Simulation summary

Task: estimate the r2SCAN result for Zr3GeO8 [P-43m, No. 215].
Answer: lowest zone-center optical phonon frequency (negative if imaginary) 145.7 cm-1

Q: What does GFN1-xTB (tight binding) give for Al3PAs2 [Imm2, No. 44] (under biaxial strain of +3% in the (001) plane, other dimensions fixed)?
A: The strain energy is 16.60 meV atom⁻¹ and the mean in-plane stress σ_∥ (positive = tensile) is 3.827 GPa.

Task: estimate the RPA@r2SCAN result for Ti3Mn3Ir2RhSn3 [Imm2].
Answer: E_mix (ref. TiMnRhSn and TiMnIrSn, both F-43m) -12.72 meV atom⁻¹

Task: estimate the HSE06 result for GaScN2 [P2/m, No. 10] (under biaxial strain of +2.4% in the (100) plane, other dimensions fixed).
Answer: theoretical smallest valence-to-conduction band gap at the same k-point 2.383 eV, strain energy 19.85 meV atom⁻¹ and mean in-plane stress σ_∥ (positive = tensile) 12.09 GPa

Q: What does r2SCAN give for In2CdGeO6 [R-3, No. 148]?
A: The density is 6.969 g/cm³, the average nearest-neighbour interatomic distance is 1.987 Å, the unit cell dimension a is 5.530 Å, the unit-cell edge length c is 13.79 Å and the average of the 6 shortest interatomic distances from the Ge site is 1.910 Å.

Task: estimate the r2SCAN result for MgScPdSn [F-43m].
Answer: mean atomic volume 19 Å3/atom

Task: estimate the PBEsol result for ZrGa2Al [I-4m2].
Answer: mean atomic volume 17 Å3/atom

Q: What does SevenNet-l3i5 (machine-learned potential) give for ZnAu2SiO4 [I-4, No. 82] (lattice fixed to that of Ag2ZnSiO4) (remark: without LO-TO splitting)?
A: The highest-frequency Γ mode without LO–TO splitting is 854 cm-1.

Task: estimate the rVV10 result for HgCdS2 [C2, No. 5].
Answer: density 6.676 g/cm³, average nearest-neighbour interatomic distance 2.484 Å, unit cell dimension a 20.52 Å, unit-cell parameter b 4.114 Å, unit-cell edge length c 7.106 Å and conventional unit cell angle β 110.2 °

Task: estimate the PET-MAD-S 1.6 (machine-learned potential) result for MoV2Si [Ama2, No. 40].
Answer: E_form -0.5 eV atom⁻¹

Task: estimate the N12 result for TaSi2C3 [P3m1, No. 156] (uniaxial [0001] strain of +2%).
Answer: theoretical bandgap 0.0 eV

Q: What does PBEsol give for Ca2SrBaSb2O [I4mm, No. 107]?
A: The effective mass of electrons is 0.14 m_0.